DFT results

At the GGA-PBEsol level, TiNb (Fd-3m) shows a ρ of 6.875 g/cm3, a mean nearest-neighbour distance of 2.806 Å, a lattice constant a of 6.479 Å and a ⟨dNN⟩ (Ti site, 8-fold coordination) of 2.806 Å.

According to HSE, dinickel boride (C2/m) (remark: doubtful: it includes the strain energy of another functional's geometry) has an E_form of -0.22 eV per atom. Measurements on Ni2B (tetragonal, I4/mcm) find a formation enthalpy of -63.8 kJ/mol (298 K).